DFT results

With HSE06, we obtain for the Y-Sc-Pt-Pd compound YScPtPd in F-43m, cubic a C44 of 22.36 GPa, a ν_H of 0.391, a v_L (polycrystal) of 4.072 km s⁻¹, a transverse elastic wave velocity in the polycrystal of 1.722 km s⁻¹ and a θ_D^el of 215.0 K.

With HSE06, we obtain for Al2 B3 N5 in R3m, rhombohedral (under 5 GPa) a calculated energy band gap of 4.03 eV.

With r²SCAN+D3(BJ), we obtain for Y2S2BrI in Pmm2 a density ρ of 3.915 g/cm^3, an average nearest-neighbour interatomic distance of 2.781 angstrom, a unit-cell parameter a of 4.116 angstrom, a lattice parameter b of 5.348 angstrom, a cell parameter along the c axis of 8.646 angstrom and an avg. NN distance at the Y site (6 neighbors) of 2.790 angstrom.

With SevenNet-0 (machine-learned potential), we obtain for Al1 As4 Ga5 P2 in R3, rhombohedral (+2.4% axial strain in the [1-100] direction) an energy relative to the unstrained structure of 3.268 meV atom⁻¹ and a uniaxial stress (+ tensile, − compressive) of 1.926 GPa.

With HSE06, we obtain for F2 Li1 Mn3 S4 in P-3m1, trigonal (remark: doubtful: it includes the strain energy of another functional's geometry) an E_f of -1.36 eV atom⁻¹.

With HSE06+BSE, we obtain for O4 Sb1 Sc1 in Cmmm, orthorhombic (+1.6% axial strain in the [010] direction) an index of refraction n at a wavelength of 589 nm accounting for electron-hole attraction of 2.055.

Calculations on monoclinic wolframite-type CuWO4 in P2/c (+3% biaxial strain in the (010) plane) with GGA-PBEsol (remark: not the ground state; doubtful: two programs disagree under PBEsol) yield a density of states within about 0.4 eV of the Fermi energy of 0.257 states/eV per atom, a spin polarisation near the Fermi level of -24.24 %, an energy relative to the unstrained structure of 9.682 meV atom⁻¹ and a direction-averaged in-plane stress σ_ip (positive for tension) of 4.840 GPa.

Calculations on FeN₄ (iron tetranitride) in P-1, triclinic with LAK (remark: doubtful: the average over energy may be far from the value at the Fermi level itself, and can even change the other way) yield a density of states within about 0.4 eV of the Fermi energy of 0.165 states/eV per atom.

Calculations on Mg4TeO3 in P63mc with GGA-PBEsol yield a conduction-band effective mass of 0.24 m_0.

Calculations on Al1 B2 Ga1 N4 in Pm, monoclinic (-1.5% (010) biaxial strain) with GGA-PBEsol yield an energy relative to the unstrained structure of 8.006 meV atom⁻¹ and a direction-averaged in-plane stress σ_ip (positive for tension) of -10.48 GPa.

Calculations on the Ag-Al compound AgAl₄ in R-3m, rhombohedral (under uniaxial strain of +2% in the [11-20] direction, other dimensions fixed) with PET-OMAD-S (machine-learned potential) yield an energy relative to the unstrained structure of 2.363 meV atom⁻¹ and a uniaxial stress (+ tensile, − compressive) of 2.260 GPa.

Calculations on B2 CoGa in Pm-3m with LAK yield a density of states within about 0.2 eV of the Fermi energy of 0.585 states/eV per atom and a mean magnitude of the group velocity on the Fermi surface of 2.430 10⁵ m/s.

With r²SCAN, we obtain for the barium scandium gold oxide Ba₂ScAuO₄ in P4/mmm, tetragonal a static dielectric constant ε_0 of 18.9.

Calculations on Cd3 Hg1 S3 Te1 in Pc, monoclinic with Stillinger-Weber (force field) yield a G_Hill of 30.57 GPa, a Hill-averaged Young's modulus of 77.81 GPa, a highest Γ-point phonon frequency of the simulation cell of 367.6 cm^-1, an excess enthalpy over a mechanical mixture of Pmn21 Hg₄S₃Te and Pmn21 Cd₄S₃Te of 0.145 meV atom⁻¹, a ν_H of 0.273 and a v_L (polycrystal) of 4.082 km s⁻¹.

With r²SCAN+rVV10+SOC, we obtain for SrHfSe₃ (strontium hafnium selenide) in P-1, triclinic (remark: doubtful: it includes the strain energy of another functional's geometry) an E_f of -1.79 eV atom⁻¹.

Calculations on InGaNAs in P3m1 with MACE-MPA-0 (machine-learned potential) yield a lowest optical-branch frequency at the BZ center (negative for an imaginary mode) of 34.60 cm^-1.